HfRh$_{4}$In$_{3}$ in I4/mmm | DFT (r2SCAN) | net magnetic moment 0.00 μB per atom
KBa$_{2}$SrCrTiRu$_{2}$O$_{12}$ in R3m | DFT (r2SCAN) | net magnetic moment 0.00 μB per atom
ZrO$_{2}$(NO$_{2}$) in Pmmn | r2SCAN+rVV10 | net magnetic moment 0.00 μB per atom
W$_{3}$Ni in P-1 | DFT (r2SCAN) | net magnetic moment 0.00 μB per atom